{"formula": "monoclinic Fe2InSb (iron indium antimonide)", "sg": "P2_1", "xc": "DFT-PBEsol", "volume per atom [Å3/atom]": 16}
{"formula": "NaLiNb2O6", "sg": "R3", "case": "neutral Na-on-Nb antisite (site 2 of 2), 40-atom cell", "xc": "DFT (LDA)", "theoretical largest spacing between adjacent energy levels near the Fermi level [eV]": 2.354, "theoretical gap between the highest occupied and lowest unoccupied levels [eV]": 0.000}
{"formula": "tetragonal BaPtSi3 (barium platinum silicide)", "sg": "I4mm", "case": "(100)-oriented surface, 8.8 Å film", "xc": "DFT-r2SCAN", "surface energy σ [J m⁻²]": 0.9}
{"formula": "bcc Fe", "sg": "Im-3m", "case": "neutral Fe vacancy, 32-atom cell", "xc": "DFT-PBEsol", "remark": "doubtful", "net spin magnetisation per cell [μ_B]": 65.55}
{"formula": "orthorhombic CdTe (cadmium telluride)", "sg": "Imm2", "case": "antimony dopant on a tellurium site (Sb_Te), under +1% of biaxial strain in the (110) plane, 1 in 16", "xc": "DFT-PBEsol", "a [Å]": 4.529, "b [Å]": 4.637, "cell length c [Å]": 6.558, "mean dopant–neighbour distance over the 4 closest atoms [Å]": 2.745, "relative change in volume per atom [%]": -0.389}
{"formula": "Cr-Sn compound CrSn2", "case": "(0001)-oriented slab, about 10 Å thick", "xc": "DFT-PBEsol", "a [Å]": 5.235, "b [Å]": 9.068, "average nearest-neighbour interatomic distance [Å]": 2.787, "thickness excluding van der Waals radii [Å]": 7.684}
{"formula": "trigonal InGa3Al2As6 (indium gallium aluminum arsenide)", "sg": "P3m1", "xc": "rSCAN", "theoretical largest spacing between adjacent energy levels near the Fermi level [eV]": 0.430, "theoretical gap between the highest occupied and lowest unoccupied levels [eV]": 0.430}
{"formula": "CoB (cobalt boride)", "case": "(100)-oriented slab, about 8 Å thick", "xc": "PW91", "density of electronic states g(E) within roughly 0.2 eV on either side of the Fermi level [states/eV per atom]": 0.741}
{"formula": "tetragonal Ti3Pt2NiGe3 (titanium platinum nickel germanide)", "sg": "I-4m2", "xc": "DFT-PBE", "remark": "doubtful", "average electronic part of the relative permittivity": 20.99, "static refractive index n(0) averaged over directions": 4.582}
{"formula": "rhombohedral ordered Mg0.75Zn0.25Se", "sg": "R-3m", "xc": "DFT-PBE", "theoretical largest spacing between adjacent energy levels near the Fermi level [eV]": 0.901, "theoretical gap between the highest occupied and lowest unoccupied levels [eV]": 0.901}
{"formula": "WMo2AlN4", "sg": "Cm", "case": "(010) surface, 7.7 Å film", "xc": "r2SCAN+SOC", "work function [eV]": 4.0}
{"formula": "FeO", "sg": "P42/mmc", "case": "(101) surface, 9.9 Å film", "xc": "DFT-PBE", "remark": "not the ground state", "magnetic moment [μB/atom]": 1.5}
{"formula": "In2GaSe3", "sg": "P1", "xc": "DFT-r2SCAN", "directionally averaged hole effective mass (harmonic mean) [mₑ]": 0.253}
{"formula": "Bi2SbAs", "sg": "Pm", "xc": "PW91", "remark": "doubtful: it includes the strain energy of another functional's geometry", "alloy formation enthalpy from the R3m parent compounds BiSb and BiAs [meV atom⁻¹]": 24.26}
{"formula": "trigonal In2AlAs3 (indium aluminum arsenide)", "sg": "P3m1", "case": "(11-20)-oriented surface, 4.3 Å film", "xc": "DFT-HSE06", "theoretical direct gap Eg,dir [eV]": 2.441}
{"formula": "orthorhombic InGa3AlAs5 (indium gallium aluminum arsenide)", "sg": "Imm2", "case": "(010)-oriented surface, 6.1 Å film", "xc": "DFT-PBEsol", "remark": "doubtful", "work function [eV]": 4.9}